Calculated properties

We ran RPBE//rev-vdW-DF2 on the reaction Ir(MeCp)(cod)* + O* → Ir(cyclo[C(CH2)CHCHCHCH])(cod)* + OH* on Ir(111) precovered with 7.4 O per nm² (1.61 nm² cell, cod: 1,5-cyclooctadiene) (remark: includes a transfer of charge that depends on the cell, and is probably overstated; the barrier may be too high, as the path starts above the reactants' lowest state) and found that its activation barrier with respect to the separately adsorbed reactants is 0.87 eV. When an In atom (bonded to 6 O; 3.84 Å from the defect) at an O vacancy holding one H (charge +1; as H on metal; the missing O was bonded to 3 In and 1 Ga; nearest metals Ga at 1.9 Å, In at 2.3 Å, In at 2.6 Å, In at 2.7 Å and Ga at 3.6 Å) in amorphous In-Ga oxide (In:Ga = 1:1) is calculated with HSE06 on r2SCAN geometries (remark: such values missed their lab check, which had only other elements; a learned potential made the glass), the ¹¹⁵In NQCC (C_Q) is 230 MHz. We ran HSE06 ΔSCF on r2SCAN+rVV10 geometries on an O atom (bonded to C, and to Mg of the surface; one of 2 alike) of intact adsorbed CoCp(CO)2 on bare MgO(100) (coverage 0.71 per nm²) (remark: its lab check passed, but had no case like this; less sure, as electrons probably drifted into a level that the hole pulls down) and found that its binding energy E_b of the oxygen 1s level with respect to the vacuum level of the surface without adsorbates (calibrated to one measured line) is 538.76 eV and its O 1s binding energy shift relative to the substrate peak is 5.06 eV. When the reaction N-SiH3* + N2H4 → N-SiH2(NHNH2)* + H2 (co-reactant's ligand exchange; following N-H* + SiH3(NiPr2) → N-SiH3* + HNiPr2; the grafted Si is bonded to one NH of the surface) on β-Si3N4(0001) (NH2: 6.0/nm², NH: 6.0/nm²) (calculated in a cell of 1.50 square nanometers) is calculated with HSE06-D3(BJ)//r2SCAN+rVV10 with a CCSD(T) cluster correction (remark: not checked against measurements), the adsorption energy E_ads of the reactant (negative = exothermic) is -0.42 eV, the reaction energy with reactants and products at infinite separation is -0.40 eV, the net energy change for adsorption plus surface reaction, starting from separated reactants and excluding product desorption is -0.47 eV and the desorption energy of the gas-phase product is 0.07 eV. When the band of the C-H stretch of CH3 bonded to N (the 2nd highest in wavenumber of 7 such; 2 modes per cell) at the reacting site after the step Ta(NMe2)5 → Ta(NMe2)4* + NMe2* on bare Ru(0001) surface (cell covering 1.0 square nanometres) is calculated with rev-vdW-DF2 (remark: the product may have lower forms), the mean bond length ⟨r⟩ of the stretching bonds is 1.097 angstrom. We ran optB88-vdW//rev-vdW-DF2 on the reaction of adsorbed cyclopentadienyl to give adsorbed CHCHCHCHCH on the (111) surface of platinum (remark: the same calculation in rev-vdW-DF2 missed its lab check) and found that its intrinsic activation energy of the surface step, from the adsorbed reactant is 1.52 eV. We ran LAK on r2SCAN geometries on an O atom (bonded to 2 Ga and 1 Zn; 2.68 Å from the defect) at an O vacancy (charge 0; the missing O was bonded to 1 In and 2 Ga; nearest metals Ga at 1.6 Å, Ga at 1.6 Å, In at 2.9 Å, Ga at 3.1 Å and Zn at 3.1 Å) in a-In–Ga–Zn–O with cation ratio In:Ga:Zn = 1:2:1 (remark: such values missed their lab check; a learned potential made the glass) and found that its ¹⁷O C_Q is 3.60 MHz. When a Zn atom (bonded to 4 O; to 3 O without the defect; 2.38 Å from the defect) at interstitial H (charge -1; as a hydroxyl; nearest metals Zn at 2.4 Å, Zn at 2.5 Å, In at 2.6 Å, Ga at 2.9 Å and Ga at 3.3 Å) in a-In–Ga–Zn–O with cation ratio In:Ga:Zn = 2:3:1 is calculated with r2SCAN meta-GGA (remark: not checked against measurements; a learned potential made the glass; metals trap two of the electrons, and in HSE06 such forms are almost never as stable as charge +1; includes a lasting rearrangement of the glass; without the cell's charged background, about 0.2 eV higher per unit of positive charge; with the core hole its sign may differ), the initial-state Zn 1s core-level shift (CLS) from the mean Zn binding energy in the defect-free film is -0.83 eV and the change in the atom's initial-state Zn 1s binding energy on introducing the defect is -0.95 eV. When an ordered monolayer of the phosphonic acid C12H27O3P (R-PO(OH)2 → RPO3H* + ½ H2, R = dodecyl) on pristine Cu(110) (packing density 3.19 molecules/nm², 2 per supercell) is calculated with rev-vdW-DF2 (remark: this kind of calculation missed its lab check), the monolayer thickness d between the uppermost atoms of the uncoated substrate and of the molecules, neglecting H is 12.1 angstrom. We ran r2SCAN ΔSCF on Mg on Ti's site next to interstitial H in rutile TiO2 (P42/mnm) (charge -1, atom: Mg with 6 O at 2.02 to 2.07 Å, part of the defect) (remark: such values missed their lab check, which had only other elements; the frozen core may make Mg's shifts 10 to 20% too large) and found that its Mg 2p core-level binding energy shift relative to substitutional Mg on the Ti site in charge state -2 is 0.04 eV, its initial-state contribution to the Mg 2p core-level shift relative to substitutional Mg on the Ti site in charge state -2 is 0.01 eV and its final-state contribution to the Mg 2p core-level shift relative to Mg on the Ti site in charge state -2 is 0.03 eV. When anion-site Se-doped (8.33%) layered hexagonal ZnO, constrained flat (no applied stress or strain, modeled with a Zn48O44Se4 cell) is calculated with r2SCAN meta-GGA (remark: the same calculation in HSE06 missed its lab check), the computed energy gap (counting any defect levels) is 1.33 eV. When the reaction Hf(CF3COO)4* → Hf vacancy + Hf(CF3COO)4(g) at a top Hf atom (originally bonded to 4 O and 3 Cl) on chlorinated monoclinic HfO2(-111), with 9.2 Cl per nm² (1.31 nm² cell) is calculated with HSE06-D3(BJ)//r2SCAN+rVV10 (remark: not checked against measurements; includes the strain of a crowded layer; may include a rearrangement of the surface), the energy to desorb the etch product is 3.24 eV. When W substituting for Ti at the coincidence interface of C54 TiSi2(001) with bcc Ta(110) (one solute atom every 1.18 nm², tantalum strained 1.6% and 0.2% to fit a 6:15 ratio of surface cells at 10.7° rotation, in the setting with a shortest and c longest) is calculated with r2SCAN meta-GGA (remark: not checked against measurements; an idealized interface, with no sites tried inside the Ta; the conductor would break within itself first), the ΔE_seg (substitutional in bulk TiSi2 → Ta fracture surface, negative means binding) is 2.83 eV. We ran r2SCAN+rVV10 on a C atom (in C2H3O2; bonded to 3 H and C) of reacted acetic acid (split into C2H3O2 (on C) and H (on C)) on unpassivated diamond (100) 2×1 with symmetric dimers (0.99 nm⁻² coverage) (remark: other products may be lower) and found that its r(C-H) is 1.09 angstrom, its d(C–C) is 1.49 angstrom and its z coordinate relative to the highest non-hydrogen atom of the slab without adsorbate is 2.6 angstrom. We ran RPBE//rev-vdW-DF2 on the reaction MoH2Cp2* → MoH2(cyclo[CCHCHCHCH])(Cp)* + H* on Mo(110) precovered with 10.3 CO per nm² (1.75 nm² cell) (remark: an adsorbate's ring lies on the surface, and has nearly left its metal; an adsorbed state may be short-lived; the barrier may be far too high, as the path may not begin at the reactant's lowest pose; the reactant is unbound in this method, so this means little) and found that its intrinsic activation energy of the surface step, from the adsorbed reactant is 0.79 eV. We ran transition-state theory on r2SCAN+rVV10 on the etch step (*Si)SiCl3 → *SiCl + SiCl2(g) (SiCl2 leaving; once the site has reacted with 2 HCl) on Si(110):H (1 H per top Si) (computational cell spanning 1.25 nm² in the surface plane) (remark: this method missed its lab check on barriers; a higher saddle may lie on the way; a lower path may exist; other bonds change too) and found that its barrier-crossing rate constant at 25 °C, expressed as log10(k/s⁻¹) is -3.0, its barrier-crossing rate constant at 250 °C, expressed as log10(k/s⁻¹) is 3.8 and its barrier-crossing rate constant at 600 °C, expressed as log10(k/s⁻¹) is 7.4.